DFT results

Within r2SCAN, CeHfAsO₆ [P312] is found to have a G of 62 GPa and a Young's modulus E of 164 GPa.
Within r2SCAN, Sc₂GeS₅ [Imm2] is found to have a G of 34 GPa and a Young's modulus E of 83 GPa.